According to HSE, potassium manganese vanadium fluoride (KMnVF6) [P312] (under biaxial strain of -3% in the (0001) plane) has a net magnetic moment of 0.78 μB/atom.